{"formula": "tin mercury sulfide SnHg3S4", "sg": "P-43m", "xc": "BLYP", "bulk modulus K [GPa]": 37}
{"formula": "calcium zinc oxide CaZn2O3", "sg": "P3m1", "case": "at 6 GPa", "xc": "PBEsol", "wavenumber of the lowest-lying optical phonon at the Brillouin zone centre (negative if imaginary) [cm-1]": 35.92}